Formula	Method	Thermal trap depth of the first electron [eV]	First-electron lattice relaxation energy E<sub>rel</sub> [eV]	Binding energy E<sub>b</sub> [eV]
threefold-coordinated oxygen vacancy adjacent to La in polar HfO<sub>2</sub> at Δμ(O) = −2 eV	VASP (PBEsol, Makov-Payne)	1.45	0.964	1.63